Simulation summary

substrate-free ZrO2 film 2 cation layers thick, cut parallel to the (100) plane of the antipolar Pbca crystal, indexed on a 10.1 × 5.3 × 5.1 Å cell, bare by r2SCAN+rVV10 (remark: not checked against measurements) → surface stress fxx (x along the 5.08 Å cell edge, tensile > 0) -3.74 N/m, in-plane surface stress normal to the 5.08 Å lattice vector (positive = tensile) -0.20 N/m, unsigned shear surface stress along the cell's 5.08 Å side 0.00 N/m